Computed values

crystal & symmetry & method & remark & highest optical phonon frequency at Γ [cm-1] \\
\hline
Hf2GeAs3 & P-4m2 & SevenNet-0 (machine-learned potential) & without LO-TO splitting & 180 \\